Simulation summary

[r²SCAN+rVV10 with HSE06 band edges] P6_3/mmc LiO(10-12) covered by P6_3/mmc TiSe(10-10) (remark: this method failed a lab check: a barrier's change between two metals on one substrate): Schottky barrier Φn = 1.48 eV, Schottky barrier Φp = 2.88 eV
[DFT-r2SCAN] Cu5 Ge1 Pt6 [Cmmm]: bulk modulus B = 214 GPa
[r²SCAN+rVV10 with HSE06 band edges] I-42d ZnGeP2(110) grown on Pa-3 MgSe2(100): ΔEv (ZnGeP2 relative to MgSe2) = 0.509 eV, ΔEc (ZnGeP2 relative to MgSe2) = -0.289 eV
[HSE06+SOC] Cd0.4375Mg0.5625S/GaAs on Ge(110) (remark: this method failed a lab check: barrier for electrons): ΔEc (GaAs relative to Cd0.4375Mg0.5625S) = 0.00887 eV
[r²SCAN+rVV10] F-43m SiGe(110) covered by Pnma SrRuO3(100) (remark: this method failed a lab check: work of separation): W_sep = 2.62 J m⁻²
[r²SCAN+rVV10] Pmc2_1 ScAlN2(010) [wurtzite (10-10)] covered by Fm-3m Cu(100) (remark: this method failed a lab check: work of separation): W_sep = 2.11 J m⁻²
[r²SCAN+rVV10] Hf(0001)/HfO2(110) (polar orthorhombic hafnia type) (remark: this method failed a lab check: a work of adhesion's change between two substrates): W_sep = 2.37 J m⁻², work of adhesion (capped at twice the metal surface energy) = 2.37 J m⁻², equilibrium contact angle = 84.5 °
[DFT-r2SCAN] film of In on ZnS(110): interface energy = -0.0458 J m⁻²
[r²SCAN+rVV10 with HSE06 band edges] Imma Zn2SnO4(010) [spinel (110)] grown on P2_1/c As2Se3(010): ΔEv (Zn2SnO4 relative to As2Se3) = -1.62 eV, ΔEc (Zn2SnO4 relative to As2Se3) = -0.767 eV
[HSE06+SOC] MgxZn1−xO (x = 0.25)/ZnO on GaN(0001): ΔEc (ZnO relative to Mg0.25Zn0.75O) = -0.338 eV, theoretical band gap Eg of Mg0.25Zn0.75O = 3.02 eV, theoretical band gap Eg of ZnO = 2.46 eV
[r²SCAN+rVV10 with HSE06 band edges] P4/nmm PbBrF(001) grown on Fm-3m Na2Se(111): ΔEv (PbBrF relative to Na2Se) = -3.00 eV, ΔEc (PbBrF relative to Na2Se) = -2.69 eV
[r²SCAN+rVV10 with HSE06 band edges] P3_121 Te(10-10) grown on I4/mmm K2HgO2(101): ΔEv (Te relative to K2HgO2) = 1.95 eV, ΔEc (Te relative to K2HgO2) = -0.921 eV
[r²SCAN+rVV10] P2_1/m HfSe3(001) covered by C2/c VS4(010): W_sep = 0.241 J m⁻², shortest nearest-neighbor distance across the interface = 3.24 Å, interfacial dipole shift = -0.547 eV
[r²SCAN+rVV10 with HSE06 band edges] Pa-3 MgSe2(100) grown on Fd-3m Si(111): ΔEv (MgSe2 relative to Si) = -1.32 eV, ΔEc (MgSe2 relative to Si) = 0.230 eV
[r²SCAN with HSE06 band edges] film of Li on ZnS(001) (remark: this method failed a lab check: a barrier's change between two contacts on one III–V crystal; this method failed a lab check: a barrier's change between two nitrides or other such compounds on Si or Ge): Schottky barrier Φn = 0.682 eV, Schottky barrier Φp = 2.68 eV
[r²SCAN+rVV10] I4_1/a SrWO4(112) covered by F-43m BN(110): W_sep = 0.902 J m⁻², shortest nearest-neighbor distance across the interface = 1.48 Å, interfacial dipole shift = 1.35 eV
[r²SCAN+rVV10] P6/mmm Li3N(11-20) covered by I4_1/amd Sn(100) (remark: this method failed a lab check: work of separation): W_sep = 1.38 J m⁻²
[r²SCAN+rVV10] I4_1/amd YPO4(100) covered by Im-3m Mo(110), coincidence cell 2 (remark: this method failed a lab check: work of separation): W_sep = 1.07 J m⁻²
[a dielectric-dependent hybrid+SOC] SrSnxGe1−xO3 (x = 0.75)/LaAlO3 on NdGaO3(001) (remark: this method failed a lab check: barrier for electrons): ΔEc (LaAlO3 relative to SrSn0.75Ge0.25O3) = 1.67 eV
[DFT-r2SCAN] Pt3Cu/a-ZrO2 (remark: a learned potential made the glass): vacuum WF of the gate electrode with the dielectric removed = 5.02 eV, work of separation W_sep without relaxation = 1.63 J m⁻²
[r²SCAN with HSE06 band edges] WSi2 on BAs(001) (remark: this method failed a lab check: a barrier's change between two contacts on one III–V crystal; this method failed a lab check: a barrier's change between two nitrides or other such compounds on Si or Ge): Schottky barrier Φn = 1.61 eV, Schottky barrier Φp = 0.149 eV
[r²SCAN+rVV10] Al3Sc(111)/rhombohedral perovskite-type LaAlO3(10−10) (remark: this method failed a lab check: a work of adhesion's change between two substrates): W_sep = 1.04 J m⁻², work of adhesion (capped at twice the metal surface energy) = 1.04 J m⁻², equilibrium contact angle = 108 °
[r²SCAN+rVV10] I4/mcm Fe2B(001) on P42/nmc HfO2(001) (remark: this method failed a lab check: work of separation): W_sep = 1.34 J m⁻²
[r²SCAN+rVV10] W(110)/HfO2(001) (tetragonal zirconia type): interfacial separation = 1.71 Å
[HSE06 with r²SCAN's spin-orbit shift] 1L-GeI2/1L-GaTe: theoretical band gap Eg of GaTe = 2.11 eV, theoretical band gap Eg of GeI2 = 2.66 eV
[r²SCAN+rVV10] P3m1 CuScS2(11-20) covered by Immm CsS(101): W_sep = 0.650 J m⁻², shortest nearest-neighbor distance across the interface = 2.31 Å, interfacial dipole shift = -3.21 eV
[r²SCAN+rVV10 with HSE06 band edges] F-43m InAs(110) grown on P6_3/mmc MoTe2(0001): ΔEv (InAs relative to MoTe2) = 0.106 eV, ΔEc (InAs relative to MoTe2) = -0.812 eV
[r²SCAN+rVV10] Pm-3m RuAl(110) covered by P6/mmm YSi2(10-10), coincidence cell 3: W_sep = 3.54 J m⁻², shortest nearest-neighbor distance across the interface = 2.29 Å, CPD = -0.176 eV
[r²SCAN+rVV10] P6/mmm YCo5(0001) covered by P3_112 V6C5(0001): W_sep = 5.48 J m⁻², shortest nearest-neighbor distance across the interface = 1.80 Å, CPD = 1.04 eV
[r²SCAN+rVV10] P-3m1 MgCl2(0001) covered by Fdd2 Ag2O3(010): W_sep = 0.296 J m⁻², shortest nearest-neighbor distance across the interface = 2.87 Å, interfacial dipole shift = 0.546 eV
[HSE06+SOC] AlxGa1−xAs (x = 0.4375)/AlxGa1−xAs (x = 0.1875) on GaAs(001): ΔEc (Al0.1875Ga0.8125As relative to Al0.4375Ga0.5625As) = -0.236 eV, ΔEv (Al0.4375Ga0.5625As relative to Al0.1875Ga0.8125As) = -0.145 eV, theoretical band gap Eg of Al0.4375Ga0.5625As = 1.92 eV, theoretical band gap Eg of Al0.1875Ga0.8125As = 1.53 eV
[r²SCAN+rVV10] Fm-3m TiN(100) on I4/mmm Rb2HgO2(001) (remark: this method failed a lab check: work of separation): W_sep = 1.98 J m⁻²